Simulation summary

Q: What does PBEsol give for TiCd2 (P63/mmc)?
A: The net magnetic moment is 0.5 μB/atom.

Task: estimate the PBE result for Mg2FeIr5B2 (P4/mbm).
Answer: net magnetic moment 0.0 μB/atom

Q: What does PBE+U give for Na4HgCrO5 (Cmcm)?
A: The net magnetic moment is 0.2 μB/atom.

Task: estimate the WC result for Fe3Ni4 (C2/m) (-1% biaxial strain in the (100) plane).
Answer: net magnetic moment 1.5 μB/atom

Task: estimate the r2SCAN result for Cs2Ni3TiF12 (R-3m).
Answer: net magnetic moment 0.1 μB/atom

Q: What does PBE give for an ultrathin sheet of TiVZrS6?
A: The net magnetic moment is 0.1 μB/atom.

Q: What does r2SCAN give for CrFeCN (P3m1)?
A: The net magnetic moment is 1.1 μB/atom.

Q: What does LDA give for Fe3CoNi8 (Pmmm)?
A: The net magnetic moment is 1.2 μB/atom.

Q: What does PBE+D3(BJ) give for NdOI (P4/nmm) (at 2 GPa)?
A: The net magnetic moment is 1.0 μB/atom.

Q: What does PBE give for an ultrathin sheet of VHfS2Se2 (+1% uniaxial strain along a shortest lattice vector)?
A: The net magnetic moment is 0.2 μB/atom.

Q: What does PBE give for LiCo2O4 (P2/m)?
A: The net magnetic moment is 0.1 μB/atom.

Task: estimate the PBEsol result for MnFeCo2 (P4/mmm).
Answer: net magnetic moment 2.2 μB/atom

Q: What does HSE06 give for Ba2Mn3As2O2 (I-4m2) (-3% uniaxial strain along [110])?
A: The net magnetic moment is 0.5 μB/atom.

Task: estimate the PBE result for MnFe4Co3 (Cmm2) (-1.5% biaxial strain in the (001) plane).
Answer: net magnetic moment 2.1 μB/atom

Task: estimate the vdW-DF2 result for Co7PtPd6 (P4/mmm).
Answer: net magnetic moment 1.1 μB/atom

Q: What does RPBE give for MnZnS2 (Cm)?
A: The net magnetic moment is 0.0 μB/atom.